At the HSE06 (partly with r2SCAN force constants) + T-matrix and Boltzmann transport level, As on Ga's site in ZnInGaO4 (R3m) (ordered model, charge +2, no free-carrier scattering, 1e20 defects/cm³) (remark: the same calculation in r2SCAN missed its lab check on dopants that give free carriers; the defect's scattering is probably a little low; the real, disordered material conducts heat much less well) shows an average defect scattering rate of 0.5 THz phonons from the force-constant difference alone of 0.010 ns⁻¹, an average defect scattering rate of 1 THz phonons from the force-constant difference alone of 0.14 ns⁻¹, an average defect scattering rate of 1.5 THz phonons from the force-constant difference alone of 0.60 ns⁻¹, an average defect scattering rate of 2 THz phonons from the force-constant difference alone of 1.9 ns⁻¹, an average defect scattering rate of 3 THz phonons from the force-constant difference alone of 28 ns⁻¹ and an average defect scattering rate of 4 THz phonons from the force-constant difference alone of 35 ns⁻¹.